Calculated properties

Calculations on Ag substituting for Pd (next to 8 Pd and 4 Ti) in ScTiPd₆ in P4/mmm (1 in 24) with r²SCAN (remark: doubtful) yield a N(E) within ~0.4 eV of EF of 0.394 states/eV per atom.
Calculations on Sc₂AsS in R3̄m with MS1 yield a N(E) within ~0.2 eV of EF of 0.356 states/eV per atom and an average electron speed at the Fermi level of 6.496 10⁵ m/s.
Calculations on Nb3Mo in P4/mmm with SOGGA yield an average volume per atom of 16.7 Å³/atom.
Calculations on neutral O in an interstitial position in SrPbSe₂ in R3̄m (28-atom cell, from the pure elements) with MACE-MPA-0 (machine-learned potential) yield a formation energy E_f of -1.35 eV.
Calculations on CoCu₂Al₄ (0 1 0) in Cm (4.1 Å film) with PBEsol yield a N(E) within ~0.2 eV of EF of 0.538 states/eV per atom and a largest local spin magnetic moment μ_spin of 1.388 μ_B.
With r2SCAN+SOC, we obtain for In substituting for Sn in AuSnSb₂ in I4̄2d (1 in 8) a N(E) within ~0.4 eV of EF of 0.444 states/eV per atom.
With SG4, we obtain for a (110) surface slab of Ba₅Mg₄Ga (about 9 Å thick ({110} on the underlying cubic axes), with Sn for the outermost Ga) a work function of 2.54 eV.
Calculations on a neutral missing Ga atom (site 1 of 3) in GaAlAs₂ in Pm (48-atom cell, from the pure elements) with r²SCAN yield a formation energy E_f of 4.16 eV.
With MACE-MPA-0 (machine-learned potential), we obtain for RbNa₂H₃ (1 0 0) in Immm (7.6 Å film) a surface energy of 0.35 J/m².
Calculations on SrCaAuAl (1 1 0) in Amm2 (10.9 Å film) with r2SCAN+D3(BJ)+SOC yield a work function of 3.10 eV.
Calculations on Nb₃Ru (0 0 1) in Cmcm (4.5 Å film) with MS-B86bl yield a work function of 4.16 eV.
Calculations on In₅Cl₃I₂ (1 0 0) in C2/m (12.7 Å film) with HSE06 yield a calculated band gap of 2.53 eV.
Calculations on HgSnSe (112̄0) in P3m1 (4.1 Å film) with HSE06 yield a calculated minimum vertical band gap of 1.819 eV.
With PBEsol, we obtain for Pb substituting for Ga in Co3GaAl3 in R-3m (1 in 4) a lattice parameter a of 8.045 angstrom, a c-axis length of 4.896 angstrom, a doped-site bond distance d_avg, averaged over the 6 nearest neighbours of 2.540 angstrom and a change in cell volume per atom of 2.853 %.
Calculations on As substituting for Hg in Cu₂HgSnS₄ in I4̄2m (1 in 4) with r²SCAN (remark: doubtful) yield a total magnetic moment per cell of 0.194 μ_B and a largest local spin magnetic moment μ_spin of 0.046 μ_B.
Calculations on a neutral missing Ti atom in TiSiO₄ in P6₃mc (36-atom cell) with PBEsol yield a calculated widest gap in the density of states around EF of 2.929 eV and a calculated HOMO-LUMO gap of 0.022 eV.
With PBEsol+D3, we obtain for As substituting for S in a sheet of Ga₂SeS (1 in 8) an ionization energy of 5.53 eV.
With HISS, we obtain for YPd₂ZnGa₂ (101̄0) in P3̄m1 (11.0 Å film) a N(E) within ~0.2 eV of EF of 0.412 states/eV per atom.
Calculations on LiLa₂FeO₆ in R3̄ with B1WC (remark: not the ground state) yield a calculated widest gap in the density of states around EF of 2.137 eV, a calculated HOMO-LUMO gap of 2.137 eV and a largest local spin magnetic moment μ_spin of 2.563 μ_B.
With r²SCAN, we obtain for GdNi₄Si in Cmmm an average volume per atom of 13.4 Å³/atom.
Calculations on Ti₂Si (1 0 0) in I4/mcm (6.1 Å film) with HSE06 (remark: doubtful: it includes the strain energy of another functional's geometry) yield a surface energy of 2.93 J/m².
With r²SCAN, we obtain for Ba₂AgZn₄Al₃ in P4̄m2 a lattice parameter a of 4.642 angstrom and a c-axis length of 10.56 angstrom.
Calculations on S substituting for Br in Zr₂BrCl₅ in Amm2 (1 in 4) with PET-OMat-S (machine-learned potential) (remark: doubtful: it includes the strain energy of another functional's geometry) yield a substitutional energy of 0.16 eV.
Calculations on Ta₃VPt₄ in Fmm2 with r²SCAN yield a crystal density of 18.07 g/cm³, a ⟨dNN⟩ of 2.757 angstrom, a lattice parameter a of 5.524 angstrom, a lattice parameter b of 9.213 angstrom, a c-axis length of 9.925 angstrom and an average distance between V and its 12 nearest neighbours of 2.812 angstrom.
Calculations on CrCo3 in P63/mmc with TM (remark: doubtful) yield a magnetic moment per atom of 0.24 μ_B/atom.
Calculations on Cu substituting for Pd in A15 Ti₃Pd (1 in 8) with optPBE-vdW yield a substitutional energy of 1.15 eV.
Calculations on RuCuAl₄ (1 0 1) in P4/mmm (13.4 Å film) with r²SCAN yield a work function of 4.33 eV.
With r2SCAN+rVV10, we obtain for a neutral Sc vacancy (next to 3 In, 2 Sc and 3 Te) in Sc10In3Te3 in P-62m (32-atom cell) a N(E) within ~0.4 eV of EF of 0.738 states/eV per atom.
With HSE06+D3(BJ), we obtain for Ga₆Te₂Se₃S in Cm a calculated minimum vertical band gap of 2.035 eV.
Calculations on RuNiCuAl₂ in I4mm with HSE06 yield a N(E) within ~0.2 eV of EF of 0.285 states/eV per atom.
Calculations on the (100) surface of NbNiSi2 in P4/nmm (7.1 Å film) with HISS yield a magnetic moment per atom of 0.25 μ_B/atom.
With HSE06, we obtain for Pt₆Ni₅P (0 0 1) in Immm (11.5 Å film) (remark: doubtful: the run may have ended in a false, metastable or unconverged electronic or spin state) a N(E) within ~0.2 eV of EF of 0.320 states/eV per atom, a DOS spin polarization near EF of -12.10 % and a largest local spin magnetic moment μ_spin of 1.435 μ_B.